Task: estimate the hybrid DFT (HSE06) result for Ga substituting for Cu in NiAs-type SnCu (P63/mmc) (1 in 16).
Answer: substitution energy 0.3 eV

Task: estimate the hybrid DFT (HSE06) result for an As-on-P substitution in In3N2P (Cc) (1 in 6) (remark: doubtful: it includes the strain energy of another functional's geometry).
Answer: substitution energy 0.2 eV

Q: What does hybrid DFT (HSE06) give for a Sc-on-Ni substitution in NiO (R-3m) (1 in 14) (remark: doubtful: it includes the strain energy of another functional's geometry)?
A: The substitution energy is -2.5 eV.

Task: estimate the r²SCAN+D3(BJ) result for a Br-on-Se substitution in Zr3S5Se (P1) (1 in 4) (remark: doubtful).
Answer: substitution energy -0.4 eV

Task: estimate the hybrid DFT (HSE06) result for a W-on-Ti substitution in TiZrGe (I4/mmm) (1 in 10).
Answer: substitution energy 0.1 eV

Q: What does hybrid DFT (HSE06) give for B at a substitutional site in hexagonal-diamond Ge (1 in 48) (remark: doubtful)?
A: The substitution energy is 1.1 eV.

Task: estimate the DFT-PBEsol result for a Ca-on-Mg substitution in Pt6Mg2B (Fm-3m) (1 in 8).
Answer: substitution energy -0.3 eV

Task: estimate the vdW-DF-cx result for a C-on-B substitution in FeW2B2 (P4/mbm) (1 in 12) (remark: doubtful: it includes the strain energy of another functional's geometry).
Answer: substitution energy 2.0 eV

Q: What does PET-OMat-S (machine-learned potential) give for a Si-on-Co substitution in C15 Co2Nb (Fd-3m) (1 in 16)?
A: The substitution energy is -1.7 eV.

Task: estimate the DFT (r2SCAN) result for an Y-on-U substitution in Ru2USi2 (C2/m) (1 in 6) (remark: doubtful: it includes the strain energy of another functional's geometry).
Answer: substitution energy -0.9 eV

Q: What does DFT-PBEsol give for Au substituting for Pt in YbPt2 (Fd-3m) (1 in 16)?
A: The substitution energy is 0.6 eV.

Q: What does MACE-MPA-0 (machine-learned potential) give for a Hg-on-Ga substitution in Ga3AlRh4Li8 (P-43m) (1 in 6)?
A: The substitution energy is 1.0 eV.

Q: What does mBEEF give for Hf substituting for Ti (site 3 of 3) in Ti3Ta2NbRu6 (Fmm2) (1 in 6) (remark: doubtful: it includes the strain energy of another functional's geometry)?
A: The substitution energy is 0.1 eV.

Task: estimate the PET-OMAD-S+D3(BJ) (machine-learned potential) result for a C-on-Ge substitution in Si2GeSn (Ama2) (1 in 8).
Answer: substitution energy 1.6 eV

Task: estimate the DFT (r2SCAN) result for a Si-on-Bi substitution in cubic BiK3 (Fm-3m) (1 in 8).
Answer: substitution energy 3.1 eV

Task: estimate the optB88-vdW result for a Se-on-As substitution (site 1 of 2) in Ga4PAs2Sb (Pm) (1 in 8) (remark: doubtful: it includes the strain energy of another functional's geometry).
Answer: substitution energy -0.1 eV

Task: estimate the hybrid DFT (HSE06) result for a Si-on-Ga substitution (site 1 of 3) in Ga3In3Sc2N8 (P3m1) (1 in 12) (remark: doubtful).
Answer: substitution energy -0.2 eV

Task: estimate the SCAN+rVV10 result for a Ga-on-Ni substitution in 2H-NiBaO3 (P63/mmc) (1 in 6) (remark: doubtful: it includes the strain energy of another functional's geometry).
Answer: substitution energy -0.3 eV

Task: estimate the rVV10 result for N substituting for S (site 2 of 4) in HfTiS2Se2 (P3m1) (1 in 12).
Answer: substitution energy 1.0 eV

Q: What does hybrid DFT (HSE06) give for Ti substituting for Sc in ScGeTaO6 (P42nm) (1 in 4) (remark: doubtful: it includes the strain energy of another functional's geometry)?
A: The substitution energy is 1.4 eV.

Q: What does r²SCAN+D3(BJ)-ATM give for Cd substituting for Ga in chalcopyrite AgGaSe2 (I-42d) (1 in 10)?
A: The substitution energy is 1.0 eV.

Task: estimate the DFT-PBEsol result for a Ge-on-Al substitution (site 4 of 4) in Al2InP3 (P3m1) (1 in 16).
Answer: substitution energy 1.6 eV

Q: What does DFT (r2SCAN) give for In substituting for Si in Nb4ZnSi (P4/mcc) (1 in 4)?
A: The substitution energy is 3.1 eV.

Task: estimate the PET-OMat-S+D3(BJ) (machine-learned potential) result for a Te-on-S substitution (site 2 of 2) in Hf5S4Se6 (P-1) (1 in 8).
Answer: substitution energy 1.4 eV

Q: What does optPBE-vdW give for a N-on-O substitution in anti-ThCr2Si2-type BiLa2O2 (1 in 10)?
A: The substitution energy is 4.2 eV.

Task: estimate the PET-MAD-S 1.6 (machine-learned potential) result for an As-on-Bi substitution in Bi2CuZr6 (P31m) (1 in 6).
Answer: substitution energy -1.5 eV

Q: What does mBEEF give for a Ta-on-Mg substitution in VMg2O4 (Fd-3m) (1 in 8) (remark: doubtful: it includes the strain energy of another functional's geometry)?
A: The substitution energy is 0.3 eV.

Q: What does r²SCAN+rVV10 give for an In-on-Si substitution in HgCu2SiS2Se2 (Fmm2) (1 in 4)?
A: The substitution energy is 0.4 eV.

Task: estimate the hybrid DFT (HSE06) result for a Sb-on-Cd substitution in ZnCdO2 (Cmmm) (1 in 8) (remark: doubtful: it includes the strain energy of another functional's geometry).
Answer: substitution energy 1.0 eV

Task: estimate the N12 result for a C-on-N substitution in Al2Ga4N3P3 (R3) (1 in 6).
Answer: substitution energy 1.6 eV

Task: estimate the DFT-PBEsol result for an As-on-Se substitution (site 2 of 2) in SnCdCu2SSe3 (Cm) (1 in 12).
Answer: substitution energy 1.1 eV

Q: What does DFT-PBEsol give for an Ag-on-W substitution in scheelite-type WBaO4 (I41/a) (1 in 4)?
A: The substitution energy is 14.2 eV.